{"formula": "bare W(110)", "case": "reaction [C4H9S]* + Ru(tmm)(CO)3 → [C4H9S]Ru(tmm)(CO)2* + CO (Ru(tmm)(CO)3 = tricarbonyl(trimethylenemethane)ruthenium) at a full inhibitor layer of butanethiol (bound by BuSH → C4H9S* + ½ H2; 6.1 per nm²), 1.48 nm² cell, gas at 10 Pa", "xc": "transition-state theory on optB88-vdW//r2SCAN+rVV10", "remark": "not checked against measurements; from a constrained structure, not a true saddle; the final products' energy is unknown; with estimated vibrations", "lg(r_net / s⁻¹) per site, competing pathways excluded, T = 150 °C": -99.4, "lg(r_net / s⁻¹) per site, competing pathways excluded, T = 250 °C": -81.0, "lg(r_net / s⁻¹) per site, competing pathways excluded, T = 350 °C": -68.5}
{"formula": "amorphous HfO2 with 6.7 OH per 100 Å² of surface", "case": "reaction [CHO2]* + HfCl4 → Cl* + [CHO2]HfCl3* at a full inhibitor layer of HCOOH (bound by HCOOH + OH* → CHO2* + H2O; 6.7 per nm²), surface cell area 1.19 nm², p = 10 Pa", "xc": "transition-state theory on rev-vdW-DF2//r2SCAN+rVV10", "remark": "not checked against measurements; from a constrained structure, not a true saddle; in the adsorbed product the ligand only bridges to the surface; no saddle was found; one patch of a glass that a learned potential made; the product can fall back, so it assumes a further step that takes 1 s; with estimated vibrations", "lg(r_net / s⁻¹) per site, competing pathways excluded, T = 150 °C": -3.9, "lg(r_net / s⁻¹) per site, competing pathways excluded, T = 250 °C": -5.7, "lg(r_net / s⁻¹) per site, competing pathways excluded, T = 350 °C": -6.9}
{"formula": "methylated amorphous SiO2 (a model of SiOCH), with 2.8 Si-CH3 and 1.4 OH per nm², carrying the product of O-H* + Ru(dmpd)2 → O-Ru(dmpd)* + Hdmpd", "case": "reaction Ru(dmpd)* + H2 → RuH(dmpd)* + H* (with that H on an atom that held the fragment), surface cell area 1.45 nm², p = 10 Pa", "xc": "transition-state theory on rev-vdW-DF2//r2SCAN+rVV10", "remark": "not checked against measurements; one patch of a glass that a learned potential made; the precursor's own reaction is doubtful; the slab may have a lower form", "log10[k(250 °C)/s⁻¹] for the adsorbed precursor state reacting": 3.8}
{"formula": "clean Ru(0001) surface", "case": "reaction CoCp2 → Co(C5H5)* + C5H5* (CoCp2 = bis(cyclopentadienyl)cobalt) at a full inhibitor layer of acetic acid (bound by AcOH → C2H3O2* + ½ H2; 7.6 per nm²), surface cell area 1.57 nm²", "xc": "rev-vdW-DF2//r2SCAN+rVV10", "remark": "not checked against measurements; an inhibitor lifts off the surface, over an unknown barrier; from a constrained structure, not a true saddle; includes a rearrangement of the surface; the inhibitors move aside, over an unknown barrier", "transition-state energy referenced to the reactants at infinite separation [eV]": 4.54, "activation energy from the adsorbed state [eV]": 4.84, "change in transition-state energy on inhibition, inhibited minus uninhibited, most favourable site on each surface [eV]": 5.57}
{"formula": "clean Cu(111) surface", "case": "reaction Rh(acac)3 → C15H20O6Rh* + H* (by C-H scission; Rh(acac)3 = tris(acetylacetonato)rhodium), surface cell area 1.48 nm²", "xc": "RPBE//r2SCAN+rVV10", "remark": "not checked against measurements", "ΔE_rxn (separated reactants → adsorbed products) [eV]": 2.55}
{"formula": "TiN(111), with a full layer of O in the places of the next N, and H on one O in three", "case": "reaction O-H* + Ru(PhEt)(Et-chd) → O-Ru(PhEt)(Et-chd·H)* (Ru(PhEt)(Et-chd) = (1-ethyl-1,4-cyclohexadiene)(ethylbenzene)ruthenium), 0.93 nm² cell", "xc": "r2SCAN+rVV10", "remark": "this method missed its lab check on barriers; a higher saddle may lie on the way", "transition-state energy referenced to the reactants at infinite separation [eV]": 0.33}